rhombohedral CrLaO3 was studied in r2SCAN, where its density equals 6.78 g cm⁻³, its signed distance to the hull of all other phases (positive above) equals -126 meV atom⁻¹ and its E_coh equals 6.37 eV per atom. Experimentally, CrLaO3 (perovskite, Pnma) has a density of 6.74 g/cm³.
Nb5Se2S2 (C2/m) was studied in r2SCAN+rVV10, where its density equals 7.10 g cm⁻³, its signed distance to the hull of all other phases (positive above) equals 11 meV atom⁻¹, its E_coh equals 5.98 eV per atom and its DOS at the Fermi level equals 0.50 per eV per atom.
RuZn3Cd8Te12 (P1) was studied in r2SCAN, where its density equals 5.77 g cm⁻³, its signed distance to the hull of all other phases (positive above) equals 103 meV atom⁻¹ and its E_coh equals 2.38 eV per atom.
Within r2SCAN, RhCu6 (R-3m) is found to have a density of 9.67 g cm⁻³, a signed distance to the hull of all other phases (positive above) of 38 meV atom⁻¹, an E_coh of 4.08 eV per atom and a DOS at the Fermi level of 0.31 per eV per atom.
Within r2SCAN, ZrSrO3 (Pnma) is found to have a density of 5.42 g cm⁻³, a signed distance to the hull of all other phases (positive above) of -38 meV atom⁻¹ and an E_coh of 6.79 eV per atom. Experimentally, it has a density of 5.48 g/cm³.
Within r2SCAN, RuIr4 (I4/m) is found to have a density of 20.56 g cm⁻³, a signed distance to the hull of all other phases (positive above) of 8 meV atom⁻¹, an E_coh of 6.99 eV per atom and a DOS at the Fermi level of 0.83 per eV per atom.
Within r2SCAN+rVV10, BiInO4 (P2/c) is found to have a density of 8.30 g cm⁻³, a signed distance to the hull of all other phases (positive above) of 20 meV atom⁻¹ and an E_coh of 4.13 eV per atom.
ZrNb2C3 (Immm) was studied in PBEsol, where its density equals 7.52 g cm⁻³, its signed distance to the hull of all other phases (positive above) equals 18 meV atom⁻¹ and its DOS at the Fermi level equals 0.32 per eV per atom.
CaGe2B2O8 (Pnma) was studied in r2SCAN, where its density equals 3.83 g cm⁻³, its signed distance to the hull of all other phases (positive above) equals 22 meV atom⁻¹ and its E_coh equals 5.86 eV per atom.
Within r2SCAN+rVV10, Cd12RhAs23 (P1) is found to have a density of 5.98 g cm⁻³, a signed distance to the hull of all other phases (positive above) of 87 meV atom⁻¹ and an E_coh of 2.65 eV per atom.
Within r2SCAN+rVV10, Sn2Li2Se3 (P2_1/c) is found to have a density of 4.74 g cm⁻³, a signed distance to the hull of all other phases (positive above) of 86 meV atom⁻¹ and an E_coh of 3.41 eV per atom.
Within r2SCAN, SnLa3 (Pm-3m) is found to have a density of 6.92 g cm⁻³, a signed distance to the hull of all other phases (positive above) of -2 meV atom⁻¹, an E_coh of 4.32 eV per atom and a DOS at the Fermi level of 1.25 per eV per atom.
Within r2SCAN, Hf15YN8 (Imm2) is found to have a density of 12.76 g cm⁻³, a signed distance to the hull of all other phases (positive above) of 46 meV atom⁻¹, an E_coh of 7.06 eV per atom and a DOS at the Fermi level of 0.41 per eV per atom.
Hg(SCN)2 (C2/m) was studied in optB86b-vdW, where its density equals 3.83 g cm⁻³ and its signed distance to the hull of all other phases (positive above) equals 372 meV atom⁻¹. In the lab, it shows a density of 3.71 g/cm³ (monoclinic, 298 K).
Within r2SCAN+U+rVV10, CrInTeO6 (P321) is found to have a density of 6.37 g cm⁻³ and a signed distance to the hull of all other phases (positive above) of 3 meV atom⁻¹.
PrBa2SbO6 (R-3) was studied in r2SCAN, where its density equals 6.57 g cm⁻³ and its signed distance to the hull of all other phases (positive above) equals -80 meV atom⁻¹. In experiments on PrBa2SbO6 (Fm-3m), the density is 6.676 g/cm³.